DFT results

Compound	System	Theory	Remark	Result
Si0.5Ge0.5(100)-(2×1), with one Cl on each dimer atom	etch step (*Ge)2(*GeCl)SiCl + HCl(g) → (*Ge)(*GeCl)SiCl2 + *GeH (HCl breaking the Si-Ge back bond), at the Si that starts bonded to Cl at 2.04, Ge at 2.38, Ge at 2.39 and Ge at 2.46 Å, whose 2.38 Å bond breaks, 1.22 nm² cell	rev-vdW-DF2//r2SCAN+rVV10	r2SCAN+rVV10 missed its lab check on barriers; one random arrangement of the alloy	E$_{act}$ (adsorbed reactants → TS) 1.52 eV; ΔE$_{TS}$ vs. isolated reactants 1.37 eV; reverse barrier height 1.08 eV; ΔE‡_overall (maximum of E$_{j}$ − E$_{i}$ with state j after state i) 1.52 eV
non-crystalline Si$_{3}$N$_{4}$ with 4.3 surface NH$_{2}$ and 4.3 surface NH per square nanometer	reaction C6H4N3* + H* → benzotriazole at a full inhibitor layer of benzotriazole (bound by benzotriazole + NH2* → C6H4N3* + NH3; 3.4 per nm²), 1.16 nm² surface unit cell	HSE06-D3(BJ)//r2SCAN+rVV10	r2SCAN+rVV10 missed its lab check on layers' densities and losses; its edge-sharing tetrahedra may be unusually reactive; one patch of a glass that a learned potential made; the products lie above the transition state; the saddle may be that of another motion; the slab has a lower form	E$_{a}$ 3.22 eV; greatest barrier out of a local minimum on the reaction path 3.44 eV
SiO$_{2}$(101) (α-cristobalite, 4.9 single silanols/nm²)	reaction O-H* + NbCl5 → O-NbCl4* + HCl (first ligand exchange), 1.63 nm² surface cell	rev-vdW-DF2//r2SCAN+rVV10	r2SCAN+rVV10 missed its lab check on barriers	E$_{act}$ (adsorbed reactants → TS) 0.53 eV; ΔE$_{TS}$ (vs. separated reactants) -0.41 eV; reverse barrier (from an intermediate) 0.49 eV; effective barrier with desorption included (largest climb from any state to a later one along the reaction path) 0.53 eV
H-terminated Si(001)-(2×1) except at the reaction site	reaction Si3H8(g) → Si2H5* + SiH3* (dissociative adsorption) at neighbouring atoms of two dimers in one row (bare Si and bare Si), surface cell area 2.36 nm²	rev-vdW-DF2//r2SCAN+rVV10	r2SCAN+rVV10 missed its lab check on barriers	barrier height referenced to the adsorbed state 0.15 eV; energy of the transition state above the separated reactants -0.42 eV; activation energy of the reverse reaction 2.42 eV; overall barrier height, largest energy difference between any state and a later, higher one 0.15 eV
hydroxylated β-Ga2O3(010), with 5.8 terminal OH and 5.8 bridging OH per nm²	etch step *Ga + *OH + HCl(g) → *Ga-Cl + H2O(g) (HCl turning OH into H2O), 1.37 nm² supercell	r2SCAN+rVV10	not checked against measurements; no saddle was found	ΔE‡ relative to the initial state of the path 0.00 eV; effective barrier (largest energy rise from an earlier to a later state along the pathway, including desorption) 0.90 eV
a-Al$_{2}$O$_{3}$ with a surface OH coverage of 7.2 per nm²	reaction SiH4 → SiH3* + H*, 1.11 nm² surface unit cell	HSE06-D3(BJ)//r2SCAN+rVV10	r2SCAN+rVV10 missed its lab check on barriers; includes a surface proton's move; one patch of a glass that a learned potential made; the slab has a lower form	surface reaction barrier starting from the adsorbed state 0.98 eV